Calculated properties

Q: What does r²SCAN give for a CaNi<sub>7</sub>Pt<sub>48</sub>Zn<sub>7</sub>Sn(111) slab (#216) (remark: on the Ni3Pt12Zn side of (111), O next to Ni, H to Pt)?
A: The activation barrier E<sub>a</sub> for dissociative adsorption of H<sub>2</sub>O(g) calculated with the r2SCAN functional is 0.36 eV, the dissociation barrier of adsorbed H<sub>2</sub>O (r2SCAN) is 1.03 eV and the r²SCAN transition state energy for dissociative chemisorption of H<sub>2</sub>O is 0.36 eV.